Simulation summary

We ran r²SCAN+rVV10 on an IrTe$_{2}$ contact to MoTe$_{2}$ monolayer and found that its work of separation without relaxation is 0.362 J/m2.
When W3Mo on amorphous SiO2 is calculated with r2SCAN (remark: a learned potential made the glass), the ideal work of separation with unrelaxed surfaces is 1.773 J/m2.
When the Zr$_{3}$Co–SiO$_{2}$ interface is calculated with r2SCAN (remark: a learned potential made the glass; the effective work function missed its lab check), the ideal work of separation with unrelaxed surfaces is 2.526 J/m2.
We ran r2SCAN on YZr on amorphous SiO2 (remark: a learned potential made the glass; the effective work function missed its lab check) and found that its ideal work of separation with unrelaxed surfaces is 2.294 J/m2.
We ran r²SCAN+rVV10 on monolayer antimonene on IrTe2 and found that its work of separation without relaxation is 0.416 J/m2.
When the Nb$_{3}$Cr–SiO$_{2}$ interface is calculated with r2SCAN (remark: a learned potential made the glass), the ideal work of separation with unrelaxed surfaces is 2.246 J/m2.
We ran r²SCAN+rVV10 on an IrTe$_{2}$ contact to WS$_{2}$ monolayer and found that its work of separation without relaxation is 0.328 J/m2, its equilibrium interlayer distance d$_{eq}$ is 3.361 angstrom and its VL shift on addition of the two-dimensional layer is -0.130 eV.
We ran r2SCAN on the Ti$_{3}$Nb–SiO$_{2}$ interface (remark: a learned potential made the glass; the effective work function missed its lab check) and found that its ideal work of separation with unrelaxed surfaces is 3.095 J/m2.